{"formula": "Si-substituted 2H-WS2 (P63/mmc, 2.08% of S replaced, N_Si = 7.7×10²⁰ cm⁻³)", "case": "bulk layered host, neutral dopants in periodic supercell geometry, lattice parameters held at undoped r2SCAN+rVV10 values, site sym. 3m", "xc": "r2SCAN+rVV10", "remark": "not checked against measurements", "mean NN distance dNN of Si [angstrom]": 2.423, "displacement Δr of Si relative to the host lattice site [angstrom]": 0.01, "average distance from the original host atom to its nearest neighbors before substitution [angstrom]": 2.409}